Ge(100)-(2×1):OH,H with one OH and one H per dimer and the OH groups aligned along one side of the row, reaction O-H* + SiH2Cl2 → O-SiH2Cl* + HCl (first ligand exchange), surface cell area 1.28 nm² by HSE06-D3(BJ)//r2SCAN+rVV10 (remark: not checked against measurements) → adsorption energy before reaction (negative if bound) -0.70 eV, reaction energy (from the separated reactants to the separated products) -0.36 eV, reaction energy (from the separated reactants to the separated products, at the best site found) -0.52 eV, reaction energy (from the separated reactants to the adsorbed products, before desorption) -0.83 eV, desorption energy of the gaseous product 0.47 eV
β-Si3N4(0001) with 6.0 NH2 and 6.0 NH per nm², etch step (*N)2HfF2 + HF(g) → (*N)HfF3 + *NH (HF breaking the Hf-N back bond; once the site has reacted with 1 HF; Hf in place of the reacting Si atom; the site also has a dative bond to *NH; the site also has a dative bond to *NH2), 1.50 nm² cell by r2SCAN+rVV10 (remark: not checked against measurements) → adsorption energy before reaction (negative if bound) -0.86 eV
(100)-oriented β-ZrF₄ surface, ligand transfer F* + Ga(CH3)3 → CH3* + GaF(CH3)2, which hands CH3 to a top Zr atom (originally bonded to 6 F), surface unit cell of 1.54 nm² by ωB97M-V//r2SCAN+rVV10 (remark: not checked against measurements) → adsorption energy before reaction (negative if bound) -0.87 eV, reaction energy (from the separated reactants to the separated products) 1.03 eV, reaction energy (from the separated reactants to the adsorbed products, before desorption) -0.98 eV, desorption energy of the gaseous product 2.01 eV
hydroxylated monoclinic-phase HfO₂ (-111), OH site density 2.3 per nm² terminal plus 2.3 per nm² bridging, reaction O-H* + Ga(NMe2)3 → O-Ga(NMe2)2* + HNMe2 (first ligand exchange), surface cell area 1.31 nm² by r2SCAN+rVV10 (remark: not checked against measurements; the reference surface relaxed to a lower form; the surface rearranged as it relaxed) → adsorption energy before reaction (negative if bound) -3.21 eV, reaction energy (from the separated reactants to the separated products) -2.91 eV, reaction energy (from the separated reactants to the adsorbed products, before desorption) -3.74 eV, desorption energy of the gaseous product 0.83 eV
clean rutile GeO₂(110) surface, etch step Br2(g) → Br (on 1 Ge) + Br (on 1 O) (Br2 breaking its Br-Br bond), 1.07 nm² supercell by RPBE//r2SCAN+rVV10 (remark: not checked against measurements; sensitive to the slab's thickness) → adsorption energy before reaction (negative if bound) 0.09 eV, reaction energy (from the separated reactants to the product) 0.70 eV
fluorine-passivated wurtzite ZnO(10-10) with 11.9 fluorine atoms per nm², ligand transfer F* + SiI(CH3)3 → I* + SiF(CH3)3, which hands I to a top Zn atom (originally bonded to 4 F and 1 O), surface unit cell of 1.34 nm² by r2SCAN+rVV10 (remark: not checked against measurements; the surface is metastable, as it has a lower form) → adsorption energy before reaction (negative if bound) -0.84 eV, reaction energy (from the separated reactants to the separated products) -1.33 eV, reaction energy (from the separated reactants to the adsorbed products, before desorption) -1.91 eV, desorption energy of the gaseous product 0.58 eV
otherwise H-covered 3C-SiC(001)-2×1, reaction SiCl4(g) → SiCl3* + Cl* (dissociative adsorption) at the two atoms of one dimer (bare Si and bare Si), 1.52 nm² cell by r2SCAN+rVV10 (remark: not checked against measurements) → adsorption energy before reaction (negative if bound) -0.42 eV, reaction energy (from the separated reactants to the product) -2.87 eV
α-cristobalite SiO₂(101) surface with 4.9 single silanols/nm², etch step (*O)SiF3 + HBr(g) → *OH + SiBrF3(g) (HBr breaking the last Si-O back bond; once the site has reacted with 2 HF), 1.63 nm² supercell by RPBE//r2SCAN+rVV10 (remark: not checked against measurements; a proton is already shared or passed in the adsorbed state) → adsorption energy before reaction (negative if bound) 0.20 eV
bixbyite In₂O₃(111) with a bridging hydroxyl coverage of 3.4 OH/nm², reaction OH* + MeOH → OMe* + H2O (surface group's replacement), surface cell area 1.78 nm² by RPBE//r2SCAN+rVV10 (remark: not checked against measurements) → adsorption energy before reaction (negative if bound) -0.43 eV, reaction energy (from the separated reactants to the separated products) 0.18 eV, reaction energy (from the separated reactants to the adsorbed products, before desorption) -0.24 eV, desorption energy of the gaseous product 0.42 eV
hydroxylated monoclinic-phase ZrO₂(-111) slab with 2.3 on-top OH, 2.3 bridging OH and 2.3 H₂O per nm², reaction O-H* + AlMe2(OiPr) → O-AlMe(OiPr)* + CH4 (first ligand exchange), surface cell area 1.33 nm² by RPBE//r2SCAN+rVV10 (remark: not checked against measurements; other bonds change too) → adsorption energy before reaction (negative if bound) -0.49 eV
amorphous Al2O3 with 7.2 OH per nm², reaction O-H* + TiCl4 → O-TiCl3* + HCl (first ligand exchange), 1.11 nm² cell by r2SCAN+rVV10 (remark: not checked against measurements; one patch of a glass that a learned potential made) → adsorption energy before reaction (negative if bound) -1.60 eV
bare MgO(100), ligand transfer O* + Htfac → O-H* + tfac* (tfac = trifluoroacetylacetonate), which hands tfac to a top Mg atom (originally bonded to 5 O), 1.41 nm² cell by rev-vdW-DF2//r2SCAN+rVV10 (remark: not checked against measurements) → adsorption energy before reaction (negative if bound) -0.69 eV, reaction energy (from the separated reactants to the product) -1.35 eV
clean GaAs(001)(2×4)-β2, reaction PH2C(CH3)3(g) → PHC(CH3)3* + H* (dissociative adsorption) at the two atoms of one dimer (bare As and bare As), outermost-layer dimer, 2.55 nm² slab cell by RPBE//r2SCAN+rVV10 (remark: not checked against measurements; the adsorbed state is at another site) → adsorption energy before reaction (negative if bound) -0.29 eV
clean GaN(11-20), reaction B(C2H5)3(g) → B(C2H5)2* + C2H5* (dissociative adsorption; B(C2H5)2 goes to the N atom and C2H5 to the Ga atom) at two bonded surface atoms (bare Ga and bare N), 1.14 nm² cell by HSE06-D3(BJ)//r2SCAN+rVV10 (remark: not checked against measurements) → adsorption energy before reaction (negative if bound) -1.98 eV, reaction energy (from the separated reactants to the product) -2.62 eV
Si(110):H (1 H per top Si), etch step (*Si)Si(OH)3 + HF(g) → *SiH + SiF(OH)3(g) (HF breaking the last Si-Si back bond; once the site has reacted with 2 H2O), 1.25 nm² supercell by rev-vdW-DF2//r2SCAN+rVV10 (remark: not checked against measurements) → adsorption energy before reaction (negative if bound) -0.47 eV
AlN(10-10) with each surface Al terminated by one F and each surface N by one H, etch step *Al + *NH2 + HF(g) → *Al-F + NH3(g) (HF turning NH2 into NH3; once the site has reacted with 1 HF), 0.93 nm² supercell by rev-vdW-DF2//r2SCAN+rVV10 (remark: not checked against measurements) → adsorption energy before reaction (negative if bound) -0.50 eV, reaction energy (from the separated reactants to the separated products) -0.92 eV, reaction energy (from the separated reactants to the adsorbed products, before desorption) -2.07 eV, desorption energy of the gaseous product 1.15 eV